PBEsol on HSE06 geometries run on diamond (carbon), Be-Al pair (Be_C–Al_C), charge 0, spin 1/2, about Cs symmetry, nucleus: C with 3 C at 1.50 to 1.51 Å and 1 Al at 1.97 Å, with the most spin finished: isotropic HFCC for ¹³C = 51.1 MHz, anisotropic ¹³C HFC A_aniso (A∥ = A_iso + 2A_aniso) = 32.1 MHz, integrated spin magnetization in the atom's Voronoi volume = 0.274 electrons
HSE06 hybrid DFT run on 3C-silicon carbide (F-43m, cubic), Au at the Si position, 3C polytype, charge +1, spin 1, about C1 symmetry, nucleus: C with 3 Si at 1.86 to 1.89 Å and 1 Au at 2.11 Å, 3.46 Å from the atom with the most spin (remark: the ground state is unsure) finished: isotropic HFCC for ¹³C = 15.7 MHz, anisotropic ¹³C HFC A_aniso (A∥ = A_iso + 2A_aniso) = 15.1 MHz, integrated spin magnetization in the atom's Voronoi volume = 0.342 electrons, spin-up minus spin-down s occupation in the atom's PAW sphere = 0.010 electrons, Np↑ − Np↓ in the atom's PAW sphere = 0.183 electrons